Computed values

BEEF-vdW predicts that Ge3Si6C [Cm] (+1.5% uniaxial strain along [001]) has a V/N of 19.5 A^3/atom.
MACE-MPA-0 (machine-learned potential) predicts that MgCdZnO3 [P3m1] (-0.75% uniaxial strain along [1-100]) has a V/N of 13.7 A^3/atom.
HSE06 predicts that CaLuRh2 [Cmmm] has a V/N of 19.3 A^3/atom.
LDA gives Na2GaAlO4 [I-4] a V/N of 12.1 A^3/atom.